MACE-MPA-0 (machine-learned potential) run on V2Al5Zn in Cmmm (remark: doubtful: the cell and its end members may not have kept one structure) finished: excess enthalpy over a mechanical mixture of I4/mmm VAl3 and I4/mmm VZn3 = -13.24 meV per atom